Calculated properties

formula & system & method & remark & isotropic ⁹¹Zr hyperfine coupling a [MHz] \\
\hline
monoclinic zirconia & Cl–vacancy complex (ClO–VO), charge +2, spin 1/2, on the O site with 3 Zr at a mean 2.09 Å and the O site with 3 Zr at a mean 2.09 Å, about C1 symmetry, nucleus: Zr with 5 O at 2.02 to 2.14 Å and 1 Cl at 2.43 Å, 3.61 Å from the atom with the most spin & DD-PBE0 on HSE06 geometries & hardly checked against measurements for such a metal; much of the isotropic part may be the PAW potential's error; the isotropic part is numerically unsure by about 3 MHz; the orbital term is left out, and may be large; the isotropic part lacks core polarization & -3.35 \\